DFT results

crystal	case	theory	remark	result
a-In-Zn-O (cation ratio In:Zn = 2:1)	O atom (bonded to 4 In; 3.72 Å from the defect) at an O vacancy (charge +2; the missing O was bonded to 3 In; nearest metals In at 2.3 Å, In at 2.7 Å, In at 2.8 Å, Zn at 2.9 Å and Zn at 3.0 Å)	HSE06 on r2SCAN geometries	such values missed their lab check; a learned potential made the glass; includes a lasting rearrangement of the glass	¹⁷O quadrupole coupling constant (C_Q) 2.46 MHz
a-In-Ga-O (cation ratio In:Ga = 2:1)	O atom (bonded to 1 In and 2 Ga; 2.85 Å from the defect) at an O vacancy with one H 4.4 Å away (charge +1; as H on metal; the missing O was bonded to 1 In and 2 Ga; the metals nearest to the vacant site are Ga at 2.1 Å, Ga at 2.5 Å, In at 2.7 Å, In at 3.1 Å and Ga at 3.2 Å)	r²SCAN	not checked against measurements; a learned potential made the glass; without the cell's charged background, about 0.2 eV higher per unit of positive charge; with the core hole its sign may differ	initial-state O 1s core-level binding energy shift relative to the O average in the defect-free film 0.01 eV; initial-state contribution to the O 1s binding energy shift, referenced to the same atom with no defect present 0.11 eV